Computed values

formula  case  functional  remark  (+1/0) charge transition level above the VBM of 4H-SiC [eV]  (0/-1) charge transition level above the VBM of 4H-SiC [eV]
C on Si's site near the interface of nitrided SiO2 on 4H-SiC(11-20)  distance to interface 2: 3.7 Å, within 4H-SiC, site coordination: 4 C  HISS  one site in one model; the same calculation in HSE06 missed its lab check  0.23  3.64